First-principles data

| compound | symmetry | functional | remark | energy of mixing from Zn5NiSe8 and Cu5NiSe8 in the F-43m structure [meV/atom] |
|---|---|---|---|---|
| NiCuZn$_{4}$Se$_{8}$ | No. 216 | r2SCAN | doubtful | 21.42 |
| NiCu$_{4}$ZnSe$_{8}$ | No. 160 | TM | doubtful: it includes the strain energy of another functional's geometry | 3.741 |